With DFT (PBEsol), we obtain for Zn2InHgAl2 (P4mm) an energy of mixing from ZnInAl and ZnHgAl in the P4/nmm structure of 0.136 meV/atom.